Task: estimate the r2SCAN result for In3 S1 Se1 [P2/m, monoclinic].
Answer: density of states N(E) averaged over approximately EF ± 0.2 eV 0.191 states/eV per atom

Q: What does rMS-RPBEl give for Cu1 Ge2 Pd1 Sc1 [I-4m2, tetragonal] (-2.4% biaxial strain in the (001) plane)?
A: The density of states N(E) averaged over approximately EF ± 0.2 eV is 0.357 states/eV per atom, the total energy per atom referenced to zero strain is 8.599 meV atom⁻¹ and the average in-plane normal stress (+ tensile, − compressive) is -3.651 GPa.

Q: What does AM05 give for Cu1 La1 O3 [R-3c, rhombohedral] (+2.4% uniaxial strain along [0001])?
A: The density of states N(E) averaged over approximately EF ± 0.2 eV is 0.278 states/eV per atom.

Q: What does BLYP give for HfNbCN [I41md]?
A: The density of states N(E) averaged over approximately EF ± 0.2 eV is 0.302 states/eV per atom.

Task: estimate the r2SCAN result for Ga1 La1 Si1 [C2/m, monoclinic].
Answer: density of states N(E) averaged over approximately EF ± 0.2 eV 0.406 states/eV per atom, Drude ħω_p (rms average over x, y and z) 2.897 eV and ⟨ρλ⟩ (orientational average) 29.40 10⁻¹⁶ Ω m²

Q: What does WC give for AuCu5 [P-62m]?
A: The density of states N(E) averaged over approximately EF ± 0.2 eV is 0.328 states/eV per atom.

Task: estimate the optB88-vdW result for Cu2 Ti1 [P6/mmm, hexagonal].
Answer: density of states N(E) averaged over approximately EF ± 0.2 eV 0.760 states/eV per atom and average vF 3.879 10⁵ m/s

Task: estimate the LDA result for Cr4 Ti1 V1 [F-43m, cubic].
Answer: density of states N(E) averaged over approximately EF ± 0.2 eV 0.746 states/eV per atom